Simulation summary

- MnNiTi2O6 (R3), Au substituting for Ni, 1 in 4: DFT-r2SCAN total magnetic moment per cell 13 Bohr magnetons, maximum local spin moment 3.975 Bohr magnetons
- HfN₃TiZr (P3m1), V_Hf⁰ defect, 24-atom cell: DFT-PBEsol electronic density of states near the Fermi level (within about 0.4 eV) 0.314 states/eV per atom